{"formula": "LaZrGe", "sg": "Fmmm, no. 69", "xc": "optB88-vdW", "density of states within about 0.4 eV of the Fermi level [states/eV per atom]": 1.274}
{"formula": "Ta2Ru3", "sg": "Fmmm, no. 69", "xc": "SCAN+rVV10", "density of states within about 0.4 eV of the Fermi level [states/eV per atom]": 0.587}
{"formula": "D019 MoRh3", "sg": "P6_3/mmc, no. 194", "xc": "DFT (r2SCAN)", "density of states within about 0.4 eV of the Fermi level [states/eV per atom]": 0.783, "highest zone-centre vibration of the computed cell [cm⁻¹]": 238.6}
{"formula": "ordered TaSnS3.5Se0.5", "sg": "P3m1, no. 156", "case": "-1.5% uniaxial strain along [11-20]", "xc": "DFT-LDA", "density of states within about 0.4 eV of the Fermi level [states/eV per atom]": 0.307}
{"formula": "HfAu2CuZn2", "sg": "C2/m", "xc": "r²SCAN+SOC", "density of states within about 0.4 eV of the Fermi level [states/eV per atom]": 0.439}
{"formula": "ordered Ta0.5Nb0.5Ni2Al3", "sg": "I4/mmm, no. 139", "xc": "HISS", "density of states within about 0.4 eV of the Fermi level [states/eV per atom]": 0.262}
{"formula": "ordered Ba5In0.5Ga0.5", "sg": "I4/mmm, no. 139", "xc": "DFT-LDA", "density of states within about 0.4 eV of the Fermi level [states/eV per atom]": 1.457}
{"formula": "Al8N5P3", "sg": "P3m1", "xc": "hybrid DFT (HSE06)", "density of states within about 0.4 eV of the Fermi level [states/eV per atom]": 0.026}
{"formula": "Mn6Zn2CN", "sg": "Fm-3m, no. 225", "xc": "DFT (PBEsol)", "remark": "doubtful: two programs disagree under PBEsol", "density of states within about 0.4 eV of the Fermi level [states/eV per atom]": 0.963, "largest spin moment on one atom [μB]": 1.341}
{"formula": "PtAu2", "sg": "P-3m1", "xc": "DFT-LDA", "density of states within about 0.4 eV of the Fermi level [states/eV per atom]": 0.445}
{"formula": "GaAl2NAs2", "sg": "Cm, no. 8", "xc": "DFT (r2SCAN)", "density of states within about 0.4 eV of the Fermi level [states/eV per atom]": 0.080}
{"formula": "ordered Hf0.5Ti1.5NbN3", "sg": "P312, no. 149", "xc": "DFT-LDA", "density of states within about 0.4 eV of the Fermi level [states/eV per atom]": 0.530}
{"formula": "NbCo2Cu", "sg": "Immm, no. 71", "xc": "DFT (r2SCAN)", "density of states within about 0.4 eV of the Fermi level [states/eV per atom]": 0.497}
{"formula": "ordered Sn0.5Ge0.5Si4C", "sg": "Cm, no. 8", "xc": "WC", "density of states within about 0.4 eV of the Fermi level [states/eV per atom]": 0.169}
{"formula": "HfSe", "sg": "P6_3/mmc, no. 194", "xc": "WC", "density of states within about 0.4 eV of the Fermi level [states/eV per atom]": 0.325}
{"formula": "Ta3Se2", "sg": "I4/mmm", "xc": "rVV10", "density of states within about 0.4 eV of the Fermi level [states/eV per atom]": 0.558}